Computed values

| formula | system | method | remark | result |
|---|---|---|---|---|
| Yb₃Si₅ contact on diamond(001) | - | r2SCAN with HSE06 band edges | this method failed its lab check | Schottky barrier to the conduction band 4.49 eV; Schottky barrier to the valence band 0.80 eV |
| Zn3Ni on amorphous HfO2 | - | DFT-r2SCAN | a learned potential made the glass; this method failed a lab check: effective work function on HfO₂ | EWF 3.944 eV |
| cubic SrMg(100)/tetragonal CZTSe(100) | - | r2SCAN+rVV10 | - | shortest interatomic distance across the interface 2.55 angstrom; interface dipole -2.16 eV |
| antimony(0001) on an iridium oxide (110) (rutile type) substrate | - | r2SCAN+rVV10 | this method failed its lab check | interfacial cleavage energy 1.41 J m⁻²; Wad (capped at 2γ_metal) 0.60 J m⁻²; contact angle θ 0 degrees |
| substitutional Be on the Ge site at the GaAs/Ge(001) interface | 1.55×10¹⁴ per cm² | DFT-r2SCAN | - | energy of segregation from the germanium interior to the interface -0.56 eV |
| tetragonal CdZnTe₂(100) [zincblende (110)]/rhombohedral zinc metastannate (11-20) stack | - | r2SCAN+rVV10 with HSE06 band edges | - | Ev(CdZnTe₂) - Ev(ZnSnO₃) 2.57 eV; Ec(CdZnTe₂) - Ec(ZnSnO₃) 0.95 eV |
| hexagonal Hf₅Si₃(10-10)/cubic strontium titanate (110) | - | r2SCAN+rVV10 | this method failed a lab check: work of separation | work of separation (WoS) 2.72 J m⁻² |
| CuGa₂ contact on beryllium telluride (001) | - | DFT-r2SCAN | - | areal energy density of the interface 0.63 J m⁻² |
| rhombohedral copper indium oxide (01-12)/4H silicon carbide (10-10) stack | - | r2SCAN+rVV10 with HSE06 band edges | - | Ev(CuInO₂) - Ev(SiC) -0.48 eV; Ec(CuInO₂) - Ec(SiC) -1.93 eV |
| tetragonal lead titanate (100) contacted by tetragonal zirconium dihydride (101) | - | r2SCAN+rVV10 with HSE06 band edges | this method failed a lab check: a barrier's change between two metals on one substrate | Schottky barrier to the conduction band 0.25 eV; Schottky barrier to the valence band 2.61 eV |
| crystalline W3Ag on amorphous ZrO2 with 4.5 O/nm² between them | - | r2SCAN with HSE06 band edges | a learned potential made the glass; doubtful | Schottky barrier to the valence band 3.422 eV |
| cubic zinc telluride (110)/tetragonal zinc tin antimonide (110) | - | r2SCAN+rVV10 | - | interfacial separation energy per unit area 1.01 J m⁻²; shortest interatomic distance across the interface 2.59 angstrom; interface dipole 0.03 eV |
| Hf2Pd on AlN(000-1) | - | DFT-r2SCAN | - | areal energy density of the interface 1.86 J m⁻² |
| AlLaO₃/4H-SiC gate stack | - | DFT-r2SCAN | a learned potential made the glass | density ρ of the insulating film 4.780 g/cm^3; optical permittivity of the dielectric 3.421 |
| cubic copper(110)/cubic bismuth stannate (110) | - | r2SCAN+rVV10 | - | shortest interatomic distance across the interface 1.97 angstrom; interface dipole 0.28 eV |
| tin(100) on a zirconia(001) (tetragonal zirconia structure) substrate | - | r2SCAN+rVV10 | - | interlayer distance at the interface 2.52 angstrom |